| Formula | Space group | System | Method | Remark | Result |
|---|---|---|---|---|---|
| GaN | P63mc | (10-10) cleavage with Li occupying interstitial sites on the fracture plane, wurtzite structure, 1.51 Li per nm² or 1 per 4 primitive cells of the plane, neutral cell, cut between atomic planes 1.84 Å apart, with Ga and N outermost on both sides | r2SCAN+rVV10 on r2SCAN geometries | not checked against measurements | change in the relaxed work of separation per Li atom (its segregation energy from the crystal to the new surface, negative if it embrittles) -2.89 eV; relative change in the relaxed work of separation (from the pure crystal's) -16.9 %; relaxed work of separation (both faces together) 3.43 J/m² |
| Cu | Fm-3m | cleavage through a sheet of Li on Cu sites in the (100) plane, 3.92 Li per nm² or 1 per 4 primitive cells of the plane, neutral cell, cut between atomic planes 1.79 Å apart | r2SCAN meta-GGA | this method missed its lab check | change in the relaxed work of separation per Li atom (its segregation energy from the crystal to the new surface, negative if it embrittles) -0.64 eV; relative change in the relaxed work of separation (from the pure crystal's) -11.6 % |